Calculated properties

crystal	case	theory	remark	σ_abs at the only O K-edge peak [Mb]
non-crystalline InGaZnO4 formed by cooling at 3 kelvin per picosecond	O atom (neighbours Ga at 1.86 Å (which has 3 O), Zn at 1.93 Å (4 O), In at 2.15 Å (5 O); 2.1 Å from the defect) at an O vacancy (charge 0; the missing O was bonded to 3 Ga; nearest metals Ga at 1.7 Å, Ga at 1.9 Å, Ga at 2.4 Å, Ga at 2.8 Å and Zn at 3.3 Å), 1 eV broadening, energies calibrated against the measured ZnO peak	r²SCAN with half a core hole	not checked against measurements; a learned potential made the glass	1.00